Calculated properties

formula, space group, system, functional, result, expt.
Rb2YScS4, P-3m1, -, HSE06, calculated smallest direct gap 3.718 eV; hole mass (harmonic mean over directions) 0.644 m_e, -
HgZn3STe3(11-20) surface, P3m1, 6.4 Å film, HSE12s, calculated smallest direct gap 2.482 eV, -
W2SnS5Te, Cm, "free-standing 2D crystal, 2 layers", HISS, calculated smallest direct gap 0.850 eV, -
ScZrTaO6, P42nm, "(100) surface, 7.2 Å film", HISS+SOC, calculated smallest direct gap 5.959 eV, -
CaBi2O4(110) surface, Fdd2, 8.2 Å film, HSE06, calculated smallest direct gap 2.671 eV, -
AgHS, Ama2, "(110) surface, 8.6 Å film", HSE12s, calculated smallest direct gap 3.026 eV, -
InGaAs2, Pmc21, "(010) surface, 21.6 Å film", PBEsol, calculated smallest direct gap 0.301 eV, "bulk Ga0.5In0.5As (alloy, F-43m): band gap 0.81 eV"
Cd3S2Se, Fdd2, "(010) surface, 6.3 Å film", HSE06, calculated smallest direct gap 2.606 eV, -